First-principles data

## Ta2Nb2As3P5 (P1)
HISS results
mixing energy relative to TaNbAs4 and TaNbP4 in the Cm structure: 17.37 meV/atom